Calculated properties

Task: estimate the DFT (PBEsol) result for HfH2Se2 [C2/m] (remark: doubtful: it relaxed to a cell whose proportions differ from the given one's by over 8%; without LO-TO splitting).
Answer: highest-frequency Γ mode without LO–TO splitting 4186 cm^-1

Task: estimate the DFT (r2SCAN) result for neutral antisite antimony on the arsenic sublattice (Sb_As) (site 1 of 2) in ordered GaP0.25As0.5Sb0.25 [Pm] (simulation box of 32 atoms).
Answer: mean outward NN displacement Δr around the defect 0.126 Å and maximum host-atom displacement Δr_max 0.140 Å

Task: estimate the rVV10 result for a sheet of V2CS2 [P-3m1] (1 layer).
Answer: electron work function 5.7 eV

Task: estimate the DFT (r2SCAN) result for Sn2RbCl5 [I4/mcm].
Answer: E_f -1.4 eV per atom

Q: What does rev-vdW-DF2 give for PdTa2S4Se2 [C2/m]?
A: The calculated band gap is 0.0 eV.

Task: estimate the DFT (r2SCAN) result for Te substituting for Sb (site 4 of 4) in In3Al3As2Sb4 [Cm] (6.25% Te).
Answer: calculated largest spacing between adjacent energy levels near the Fermi level 0.286 eV and calculated energy separation between the highest filled and lowest empty states 0.000 eV

Task: estimate the HSEsol result for a (010) slab of ZrRb2Cl4Br2 [C2/m] (film thickness 14.5 Å).
Answer: VBM depth below vacuum 7.8 eV

Task: estimate the TPSS result for ordered CuCNSe0.25S0.75 [R3m] (remark: doubtful: it includes the strain energy of another functional's geometry).
Answer: E_f 0.2 eV per atom

Q: What does DFT (PBEsol) give for the (101) surface of TiNi2Si3 [I4/mmm] (7.3 Å film)?
A: The electron work function is 4.6 eV.

In experiments on CoS2 (Pa-3), the ordered moment is 0.9 μB (pyrite type, for Co, neutron diffraction and NMR).
Q: What does SCAN give for cobalt disulphide [Pa-3]?
A: The density of states within about 0.4 eV of the Fermi energy is 0.316 states/eV per atom, the spin polarization ratio near the Fermi energy is 99.99 % and the largest local spin magnetic moment μ_spin is 1.073 μB.

Q: What does DFT (PBEsol) give for ordered PbSi3.5Ge0.5 [Cm]?
A: The density of states within about 0.4 eV of the Fermi energy is 0.121 states/eV per atom and the energy relative to the composition-weighted average of PbSi4 and PbGe4 in their Imm2 forms is -5.600 meV per atom.

Task: estimate the mBEEF result for a neutral silicon-site vacancy (v_Si) (next to 3 Co and 6 V) in CoVSi [P-62m] (27-atom supercell, referenced to the pure elements) (remark: doubtful: it includes the strain energy of another functional's geometry).
Answer: ΔE_f 3.5 eV